We ran DFT (r2SCAN) on cubic molybdenum (Mo) [Im-3m, no. 229] (in hydrostatic tension) (remark: past the first instability in r2SCAN) and found that its Mo–Mo distance for the most elongated neighbor pair under 18% average linear strain is 3.220 Å and its Mo–Mo distance for the most elongated neighbor pair under 20% average linear strain is 3.275 Å.